Calculated properties

- wurtzite aluminium nitride, Ge_Al-Ti_Al, charge +1, spin 1/2, about Cs symmetry, nucleus: N with 3 Al at 1.85 to 1.89 Å and 1 Ti at 2.03 Å, 2.03 Å from the atom with the most spin: r²SCAN on HSE06 geometries (remark: in a test radical the isotropic part was over 25% off the all-electron value) ¹⁴N Fermi contact hyperfine constant 0.14 MHz, dipolar hyperfine coupling T of ¹⁴N (A∥ = A_iso + 2T) 1.49 MHz